According to DFT (PBEsol), Cu₃NiPt (space group R3m) (+3% biaxial strain parallel to (0001)) has a D(E) averaged from about 0.2 eV below to about 0.2 eV above EF of 0.831 states/eV per atom, a spin polarization around the Fermi energy of -44.51 %, a largest local magnetic moment (spin contribution) of 0.417 μ_B, an elastic strain energy of 24.34 meV atom⁻¹ and an average of the two in-plane principal stresses (tension taken as positive) of 9.850 GPa.
According to DFT (PBE), AsGa₂N (space group P3m1) (uniaxial ε_[112̄0] = +2%, ε⊥ = 0) has a D(E) averaged from about 0.2 eV below to about 0.2 eV above EF of 0.141 states/eV per atom, an elastic strain energy of 2.863 meV atom⁻¹ and a uniaxial normal stress (compression negative) of 2.545 GPa.
At the DFT (r2SCAN) level, S₂SnZr (space group R3̄m) (under 2 GPa pressure) shows a D(E) averaged from about 0.2 eV below to about 0.2 eV above EF of 0.522 states/eV per atom and a mean Fermi velocity ⟨vF⟩ of 5.793 10⁵ m/s.
According to optB88-vdW, C₂GeSi₄Sn (space group Pm) (+3% biaxial strain parallel to (100)) has a D(E) averaged from about 0.2 eV below to about 0.2 eV above EF of 0.164 states/eV per atom, an elastic strain energy of 19.04 meV atom⁻¹ and an average of the two in-plane principal stresses (tension taken as positive) of 5.704 GPa.